First-principles data

the cleavage of the Si–O bond by aqueous NH2O⁻ in the Si(OH)3-OSiH3 cluster model of SiO2 (plus 3 explicit H2O, etchant conc. 1 M, proceeding associatively) was studied in ωB97M-V/SMD//B3LYP-D4 (remark: this method missed its lab check), where its ΔG(separated reactants → reactant complex) at 25 °C equals -31.4 kJ/mol, its ΔG of TS1 for Si-O bond formation at 25 °C with respect to the separate reactants equals 8.8 kJ/mol, its Gibbs free energy change for forming the intermediate adduct from the separated reactants at 25 °C equals -4.3 kJ/mol, its Gibbs free energy change ΔG on going from the separated reactants to the second TS (Si–O scission) at 25 °C equals 24.6 kJ/mol and its Gibbs energy ΔG of the post-reactive complex relative to the reactants at infinite separation (25 °C) equals -11.3 kJ/mol.